Calculated properties

| formula | symmetry | method | calculated VBM–CBM gap [eV] |
|---|---|---|---|
| Pb2PdO6 | Pnnm, orthorhombic | r2SCAN | 0.7 |
| Fr2KPbF6 | Fm-3m | HSE06 | 1.4 |
| RbCo2ScCl8 | C2/m, monoclinic | r2SCAN+U+rVV10 | 3.1 |
| Cd2(PO4)F | C2/c, monoclinic | HSE06 | 4.3 |
| MnRhAs2 | Pmn21, orthorhombic | HSE06 | 0.0 |
| Pd4Ag5 | I4/mmm, tetragonal | r2SCAN | 0.0 |
| Lu2O2(CO3) | Cmcm, orthorhombic | r2SCAN | 5.0 |
| C7H12N2O2 | P-1, triclinic | r2SCAN+rVV10 | 4.9 |
| Mg3VRh4 | P4/mmm | r2SCAN | 0.0 |
| V14MoAl | Cmmm, orthorhombic | r2SCAN | 0.0 |
| 6H-perovskite Ba3FeIr2O9 | - | HSE06 | 0.0 |
| Li7Co5O12 | P-1 | HSE06 | 2.5 |
| C2H10CeCl3O3 | P-1, triclinic | HSE06 | 4.6 |
| ScCuGe | P63/mmc, hexagonal | HSE06 | 0.0 |
| CuScW2O8 | P-1 | HSE06 | 2.1 |
| Tl3LaPu2Te6 | C2/m | HSE06 | 1.4 |